DFT results

With r2SCAN, we obtain for LaPtAuGa2 (P4/nmm) a C_abs/V of a small sphere in water (400–700 nm) of 23 μm²/μm³ and a C_abs/V of a small sphere in water (700–1350 nm) of 5.5 μm²/μm³.
With r2SCAN+rVV10, we obtain for SrCa₂ZnN (No. 123) a C_abs/V of a small sphere in water (400–700 nm) of 16 μm²/μm³ and a C_abs/V of a small sphere in water (700–1350 nm) of 12 μm²/μm³.
Calculations on ScZr₄N (No. 15) with r2SCAN yield a C_abs/V of a small sphere in water (400–700 nm) of 16 μm²/μm³ and a C_abs/V of a small sphere in water (700–1350 nm) of 5.2 μm²/μm³.
Calculations on CaPd3P2 (C2/m) with r2SCAN yield a C_abs/V of a small sphere in water (400–700 nm) of 26 μm²/μm³ and a C_abs/V of a small sphere in water (700–1350 nm) of 5.9 μm²/μm³.